First-principles data

## Ru(0001), with a quarter layer of O in hcp hollows (2×2), intact adsorbed GaEt3, coverage 0.99 per nm²
r2SCAN on r2SCAN+rVV10 geometries results
remark: at best metastable, as a reacted form is lower
WF after adsorption: 4.52 eV